DFT results

Calculations on a Zn atom (bonded to 5 O; to 4 O without the defect; 3.44 Å from the defect) at interstitial H (charge +1; as a hydroxyl; nearest metals Ga at 2.4 Å, Zn at 2.6 Å, Ga at 2.6 Å, Ga at 3.1 Å and Zn at 3.1 Å) in amorphous InGaZnO4 with HSE06 on r2SCAN geometries (remark: such values missed their lab check; a learned potential made the glass) yield a quadrupole coupling C_Q of ⁶⁷Zn of 34.2 MHz. Calculations on Si on Al's site in zinc-blende AlP [F-43m] (charge +1, no free-carrier scattering, 1e20 defects/cm³, 300 K, relaxation-time approximation) with PBEsol (partly with r2SCAN force constants) + T-matrix and Boltzmann transport (remark: the same calculation in r2SCAN missed its lab check on dopants that give free carriers; the defect's scattering is probably a little low) yield a phonon frequency (below which 50% of the heat is carried) of 2.5 THz and a phonon mean free path (below which 50% of the heat is carried) of 340 nm. With HSE06, we obtain for the Y interstitial (Yᵢ) in Si (total spin moment of 2 μB in the +1 charge state and 3 μB in the 0 charge state) (remark: the spin is unsure) a transition level above valence band (+1/0) of 0.93 eV and a transition level below conduction band (+1/0) of 0.21 eV. With r2SCAN+rVV10, we obtain for a Si atom (in Cl3Si; bonded to 3 Cl, and to O of the surface) of reacted SiCl4 (split into Cl3Si (on O) and Cl (on Mo)) on Mo(110)-(2×1) with 0.5 ML of O in threefold hollow sites (surface coverage 0.89 nm⁻²) (remark: other products may be lower) a shortest bond length Si-Cl of 2.02 Å, a longest bond length Si-Cl of 2.03 Å, a bond length Si-O (to the surface) of 1.64 Å and a height above the adsorbate-free surface's top heavy atom of 1.9 Å. Calculations on gaseous VCl3(NCO)⁻ (anion of: trichloro(isocyanato)vanadium) with ωB97M-V//ωB97X-D3(BJ) yield a ground-state spin multiplicity of 3. With harmonic transition-state theory on rev-vdW-DF2, we obtain for the reaction H₂O* + I* → HI* + OH* on Al-terminated Al₃Ta(110) (remark: this method missed its lab check on barriers) a log10 of the backward rate constant in s⁻¹ (300 °C, per site at unit coverages) of 11.7. Calculations on Ru on Al's site next to a vacancy of Al in Al [Fm-3m] (in the lowest form on its migration path) with RPBE (remark: a rival form or path lies close; the same calculation in PBEsol missed its lab check) yield a relaxation volume of -15.3 Å³. With transition-state theory on r2SCAN+rVV10 (no better than guessing on published processes), we obtain for the initial uptake of bis(ethylbenzene)molybdenum after the inhibitor bis(dimethylamino)dimethylsilane (100 Pa; a full layer wherever it stays) on clean Mo(110) surface versus an a-SiO₂ surface with 4.1 OH groups per nm² (P_prec = 10 Pa) (remark: this method missed its lab check on sticking probabilities; first steps on ideal surfaces, not a film's selectivity; one patch of a glass that a learned potential made; the slab has a lower form; this approach missed its lab check on selectivity; uptake on Mo(110) may be too high; uptake on SiO2 is rough) a log10 of the uptake rate on Mo(110) over that on SiO2 (150 °C) of 12.8, a log10 of the uptake rate on Mo(110) over that on SiO2 (250 °C) of 9.8 and a log10 of the uptake rate on Mo(110) over that on SiO2 (350 °C) of 7.9.